formula  space group  method  result
La2MgNiO6  R-3  HSE06  calculated minimum direct energy gap 2.96 eV
MgHgTe<sub>2</sub>  I-42d  r2SCAN  cell volume per atom 34.6 A^3/atom